Calculated properties

fcc-Cu(111)/Si/fcc-Cu(111) with an interfacial Si areal density of 3 nm⁻², listed from the bottom up, close-packed rows parallel, the two leads twinned
functional: r2SCAN meta-GGA
remark: an idealized interface
mean Bader charge of the interlayer's Si atoms: 0.08 e
shortest Si–Cu interatomic distance: 2.52 Å

the L12 Al3Sc(111) / 8.1 Si atoms per nm² / L12 Al3Sc(111) junction, listed from the bottom up, close-packed rows parallel, the two leads twinned
functional: r2SCAN meta-GGA
remark: an idealized interface
mean Bader charge of the interlayer's Si atoms: -1.54 e
shortest Si–Al interatomic distance: 2.55 Å
shortest Si–Sc interatomic distance: 2.78 Å